{"formula": "C10H12Br4N2Pb(010) surface", "sg": "C2/m, #12", "case": "terminated by a half layer of Br, with 4 H beneath, from the bulk band edges", "xc": "r2SCAN+rVV10", "EA [eV]": 5.60}